Simulation summary

a (011)-oriented TlI2 surface (P2_1/c) was studied in r²SCAN+rVV10, where its surface energy equals 0.2 J/m². Ti7Cd3C4 (R-3m) was studied in DFT-r2SCAN, where its energy of formation equals -0.7 eV per atom. Within r²SCAN with the gap of HSE06, with independent particles, Y3InRh4O12 (R3) is found to have a film's extinction coefficient k at 193 nm of 1.23 and a film's refractive index n at 193 nm of 2.25. Within DFT-r2SCAN, Sc3SeS2 (Fddd) is found to have a logarithmic mean energy of the phonons that couple of 17.7 meV, a London penetration depth without defects in r2SCAN of 83 nm, a coherence length without defects in r2SCAN of 95 nm, a spread of the superconducting gap over the Fermi surface in r2SCAN of 44 % and a product of λ and the phonons' mean square energy in r2SCAN of 259 meV². Within r²SCAN+rVV10, RbGa3S5 (P2_1/c) is found to have a shear modulus of 15 GPa and a Young's modulus of 38 GPa. Within r²SCAN+U, a (100)-oriented NiV2O6 surface (P2_1/c) is found to have a surface energy of 0.8 J/m². TaOCl3 (P42/mnm) (element: O) was studied in BSE on r²SCAN, where its depth of the O K edge's first peak under the conduction band by the Bethe-Salpeter equation equals 0.9 eV and its linear dichroism of the O K edge equals 4.09 Mb. Within r²SCAN+rVV10, Sr2RuC18H18Br2Cl4 (P-1) is found to have an energy of formation of -0.5 eV per atom. Within r²SCAN+U, Ca8Cr3IrV4O24 (P-1) is found to have a lead of parallel spins over the best other order of -20 meV per magnetic atom. Ni3MnO4 (Cmmm) was studied in r²SCAN+U, where its density equals 6.40 g/cm³ and its energy above competing phases equals 15 meV/atom. Within Boltzmann equation in PET-MAD, on a structure that the potential relaxed and DFT didn't, ZnSb2O6 (P-31m) (temperature: 300) is found to have a mean lattice thermal conductivity at 300 K by the Boltzmann equation in a learned potential of 7.07 W/(m K), a lattice thermal conductivity in its best direction at 300 K by the Boltzmann equation in a learned potential of 8.28 W/(m K), a lattice thermal conductivity in its worst direction at 300 K by the Boltzmann equation in a learned potential of 4.65 W/(m K), a ratio of the best direction's lattice thermal conductivity to the worst's at 300 K by the Boltzmann equation in a learned potential of 1.78, a mean lattice thermal conductivity with one isotope of each element at 300 K by the Boltzmann equation in a learned potential of 7.13 W/(m K) and a mean width of the phonons, as a share of their frequency, at 300 K by the Boltzmann equation in a learned potential of 2.07 %. Within DFT-HSE06, Ba3Bi2O6 (I4/mmm) is found to have a calculated least direct gap of 1.67 eV. B3P2S (R-3m) was studied in HSE06+D3, where its volume equals 12 Å³ per atom. SnO (P213) was studied in QSGW with the vertex, where its band gap by QSGW with the vertex equals 3.50 eV and its least direct gap by QSGW with the vertex equals 3.50 eV. Experiment gives SnO (P4/nmm) a band gap of 0.7 eV (indirect, optical absorption) and a smallest direct gap of 2.5 eV. Within r²SCAN+U, Ni2In2O7 (Fd-3m) is found to have a net moment of 0.0 μB per atom. Within DFT-r2SCAN, the (001) surface of Be2Mn2Al3Rh5Se16 (P2/m) is found to have a surface energy of 0.6 J/m². Within DFT-r2SCAN, SrOs2Si2 (I4/mmm) is found to have an energy of formation of -0.5 eV per atom. KBa2InTe3 (R3m) was studied in r²SCAN+rVV10, where its bulk modulus equals 18 GPa. Within r²SCAN+D4, LiI (P4/nmm) is found to have a static permittivity of 5. Experiment gives LiI (Fm-3m) a static permittivity of 16.85. Within r²SCANh, Ga4GeTe4 (I-4) (remark: without LO-TO splitting) is found to have a top optical phonon of 272 cm⁻¹. Within DFT-HSE06, Mg6ZrS8 (P-3m1) is found to have an energy of formation of -1.6 eV per atom. ScSe (P-6m2) was studied in DFT-r2SCAN, where its energy of formation equals -1.8 eV per atom. CaVO3 (P2_1/c) was studied in r²SCAN+U, with HSE06's ε∞, where its highest vibration at Γ, with the longitudinal shift equals 817 cm⁻¹ and its largest principal refractive index equals 2.51. Ac2MgCd3Al4 (C222) (spin-orbit: if heavy) was studied in the bands' velocities (r²SCAN, with PBEsol's spin-orbit correction), where its plasma energy in r2SCAN, with any correction for spin-orbit coupling equals 4.12 eV. Within DD-r²SCANH with spin-orbit coupling, Cd2ZnInGaAs2Se2S (Cm) is found to have a calculated band gap of 1.1 eV. Li2SiS3 (Imm2) was studied in DFT-HSE06, where its calculated band gap equals 2.6 eV. Within Boltzmann equation in PET-MAD, on a structure that the potential relaxed and DFT didn't, Mg2Sn3O8 (C2/m) (temperature: 300) is found to have a share of the lattice thermal conductivity that is tunnelling between modes at 300 K by the Boltzmann equation in a learned potential of 3.00 %, a share of the heat-carrying phonons' scattering that is by four-phonon collisions at 300 K by the Boltzmann equation in a learned potential of 3.0 %, a free path beyond which half of the heat is carried at 300 K by the Boltzmann equation in a learned potential of 75.8 nm, a lattice thermal conductivity along a at 300 K by the Boltzmann equation in a learned potential of 7.32 W/(m K), a lattice thermal conductivity along b at 300 K by the Boltzmann equation in a learned potential of 14.06 W/(m K) and a lattice thermal conductivity along c at 300 K by the Boltzmann equation in a learned potential of 16.11 W/(m K). CsErO2 (I-42d) was studied in DFT-r2SCAN, where its volume equals 23 Å³ per atom. Within AMSET without the carriers' screening of phonons (r²SCAN's bands fitted to HSE06's, with spin-orbit coupling), AgInTe2 (Pna2_1) (temperature: 900, bands: hse06, carriers: holes, doping: 19) is found to have a Seebeck coefficient with 10¹⁹ holes per cm³ at 900 K by AMSET of 415 μV/K, a peak power factor with holes at 900 K by AMSET of 14.1 μW/(cm K²), a peak power factor with holes at 900 K by AMSET along the best axis of 15.5 μW/(cm K²), a ratio of the best axis's peak power factor with holes at 900 K by AMSET to the worst axis's at that doping of 1.2 and a peak figure of merit with holes at 900 K for an assumed lattice of 0.84. Within DFT-r2SCAN, Hf2Nb9Tc (Pmm2) is found to have a net moment of 0.0 μB per atom. Within r²SCAN, harmonic, Cu4Zn3Al (Im-3m) is found to have a lowest optical phonon at Γ (negative if imaginary) by r2SCAN of 23 cm⁻¹, a highest phonon at Γ without the LO shift by r2SCAN of 306 cm⁻¹, a lowest phonon among the waves that double the cell (negative if imaginary) by r2SCAN of 33 cm⁻¹, a most imaginary phonon (negative, or 0 if there is none) by r2SCAN of 0 cm⁻¹, a top of the phonon spectrum by r2SCAN of 306 cm⁻¹ and a mean phonon frequency by r2SCAN of 163 cm⁻¹. Within DFT-r2SCAN, Li2AgSb (F-43m) is found to have a net moment of 0.0 μB per atom.